Simulation summary

* Ru(0001) with a quarter monolayer of atomic oxygen adsorbed at hcp hollows in a (2×2) arrangement, F atom (bonded to 2 Ru of the surface) of reacted SF6 (split into F3S (with no bond to the surface) and 3 × F (on Ru)), adsorbed at a surface density of 0.99 × 10¹⁴ per cm²: r²SCAN+rVV10 (remark: other products may be lower) shortest bond length F-Ru (to the surface) 2.12 Å, longest bond length F-Ru (to the surface) 2.21 Å, height above the adsorbate-free surface's top heavy atom 0.5 Å